When hexagonal CoNiP (P6̄2m) is calculated with GGA-PBEsol (remark: doubtful), the density of electronic states g(E) within roughly 0.2 eV on either side of the Fermi level is 0.552 states/eV per atom. When ThCr2Si2-type BaCo₂As₂ (I4/mmm) (without spin polarization) is calculated with GGA-PBE (remark: doubtful), the density of electronic states g(E) within roughly 0.4 eV on either side of the Fermi level is 0.861 states/eV per atom. When TaNi2 (I4/mmm) (+2.25% biaxial strain in the (100) plane) is calculated with PW91, the calculated band gap is 0.00 eV. We ran GGA-PBE on BaCaTi₂O₆ (P4mm) (ε_[110] = +2%, uniaxial) (remark: doubtful) and found that its orientationally averaged effective hole mass (harmonic average) is 1.536 m_e.